TaN (Fm-3m), suspended (110)-oriented film, 0.47 nm in thickness,, 3-monolayer film, J ∥ [001], 300 K
functional: RPBE on rescaled r²SCAN geometries
remark: not checked against measurements; functionals differ widely on its moments
width-normalized ballistic conductance: 5.99 G₀/nm
area-specific ballistic conductance G_bal/A: 0.987 ×10¹⁵ S/m²
bulk-normalized ballistic conductance per area: 0.679
bulk-normalized conductivity (CRTA, same τ as bulk): 0.406